Q: What does rVV10 give for CuTe2S [Cm] (on the lattice of AgTe2S)?
A: The average DOS within approximately ±0.2 eV of the Fermi level is 0.436 states/eV per atom and the average Fermi velocity is 4.316 10⁵ m/s.

Q: What does PBEsol+SOC give for Co7In [Fm-3m]?
A: The average DOS within approximately ±0.2 eV of the Fermi level is 1.647 states/eV per atom, the highest spin magnetic moment among all atomic sites is 1.702 Bohr magnetons and the maximum absolute site-resolved orbital moment m_orb is 0.096 Bohr magnetons.

Task: estimate the vdW-DF3-opt2 result for ZnPbAs2 [I-42d] (under an applied pressure of 2 GPa).
Answer: average DOS within approximately ±0.2 eV of the Fermi level 0.076 states/eV per atom

Q: What does PBEsol give for MgLaCu2 [Fm-3m]?
A: The average DOS within approximately ±0.2 eV of the Fermi level is 0.805 states/eV per atom and the average Fermi velocity is 4.074 10⁵ m/s.

Q: What does PBEsol give for NaCl-type CdSe ((001) plane strained biaxially by +1%)?
A: The average DOS within approximately ±0.2 eV of the Fermi level is 0.306 states/eV per atom, the average Fermi velocity is 4.126 10⁵ m/s, the strain energy is 1.749 meV atom⁻¹ and the average in-plane stress (tensile positive) is 1.266 GPa.

Task: estimate the PBEsol result for Zr4PtCu [Cmmm].
Answer: average DOS within approximately ±0.2 eV of the Fermi level 0.734 states/eV per atom, polycrystalline shear modulus in the Voigt-Reuss-Hill approximation 44.95 GPa, modulus of elasticity (Hill average) 121.4 GPa, Drude ħω_p (rms average over x, y and z) 3.758 eV, bulk resistivity × MFP, directional mean 14.29 10⁻¹⁶ Ω m² and Voigt-Reuss-Hill Poisson ratio ν_VRH 0.350

Q: What does LDA (VWN) give for SrAgGaGe2 [I-4m2]?
A: The average DOS within approximately ±0.2 eV of the Fermi level is 0.290 states/eV per atom.

Q: What does optB88-vdW give for HfNbGe2 [R-3m]?
A: The average DOS within approximately ±0.2 eV of the Fermi level is 0.596 states/eV per atom and the average Fermi velocity is 3.846 10⁵ m/s.

Task: estimate the rVV10 result for Mg2ScAl [P4/mmm].
Answer: average DOS within approximately ±0.2 eV of the Fermi level 0.568 states/eV per atom and average Fermi velocity 5.292 10⁵ m/s

Task: estimate the LDA result for Ti2Rh4SiGe [Cmmm] (+1.5% biaxial strain in the (001) plane).
Answer: average DOS within approximately ±0.2 eV of the Fermi level 0.467 states/eV per atom

Task: estimate the PBEsol result for Hf2Au3Ag [P4mm].
Answer: average DOS within approximately ±0.2 eV of the Fermi level 0.490 states/eV per atom, second-order elastic constant C11 175.5 GPa, second-order elastic constant C12 175.4 GPa, second-order elastic constant C13 125.8 GPa, second-order elastic constant C33 292.1 GPa and second-order elastic constant C44 67.02 GPa

Task: estimate the WC result for TaRuRhGa [F-43m].
Answer: average DOS within approximately ±0.2 eV of the Fermi level 0.957 states/eV per atom and average Fermi velocity 2.411 10⁵ m/s